When LiS (space group P-62m, #189) is calculated with PBE+D3, the average volume per atom is 16 Å³/atom.